formula & symmetry & system & theory & volume [Å³/atom] \\
\hline
ScBP2 & Amm2 & at 12 GPa & PET-OMAD-S (machine-learned potential) & 14 \\
Al2PAs & P-4m2 & -1% uniaxial strain along [110] & PBE & 22 \\